compound  symmetry  theory  volume [Å³/atom]
Ge2SSe3  P-3m1  PBE+D3(BJ)  22